Computed values

1. Hf2NbC3(001) (I4/mmm), 6.8 Å thick film: PBEsol mean density of states in a window of roughly ±0.2 eV centred on EF 0.284 states/eV per atom
2. Y3Pd2Zn(10-10) (P-3m1), 12.8 Å thick film: AM05 mean density of states in a window of roughly ±0.2 eV centred on EF 0.667 states/eV per atom
3. PdAgZnIn(110) (F-43m), 6.8 Å thick film: PBEsol mean density of states in a window of roughly ±0.2 eV centred on EF 0.430 states/eV per atom
4. PuGe3 (Pm-3m): HSE06 (remark: not the ground state) mean density of states in a window of roughly ±0.2 eV centred on EF 0.529 states/eV per atom, spin polarization near the Fermi level 25.59 %, highest spin moment of any atom 4.767 μ_B
5. PdNiSn4 (P4/mmm): r2SCAN mean density of states in a window of roughly ±0.2 eV centred on EF 0.384 states/eV per atom
6. Ti3MoRh (Cmcm), (001) surface, 6.6 Å film: r2SCAN+SOC mean density of states in a window of roughly ±0.2 eV centred on EF 0.841 states/eV per atom
7. Ti2AlC(11-20) (R3m), 6.1 Å thick film: HSE06 mean density of states in a window of roughly ±0.2 eV centred on EF 0.574 states/eV per atom
8. V2ZnN(11-20) (R-3m), 5.7 Å thick film: PBEsol mean density of states in a window of roughly ±0.2 eV centred on EF 0.939 states/eV per atom